Computed values

compound, symmetry, functional, result
cubic Ba₂ZrGeO₆, Fm-3m, r²SCAN, electron DOS mass mde 0.94 m0; CB effective density of states at room temperature 2.3e+19 cm^-3; energy difference between the first and second conduction bands 0.32 eV; effective mass (holes) 2.0 m0; density-of-states mass md* for holes 6.8 m0; Nv at room temperature 4.4e+20 cm^-3
tetragonal Y₂Sc₄Sn₃O₂, I4/mmm, r²SCAN, enthalpy of formation -1.71 eV per atom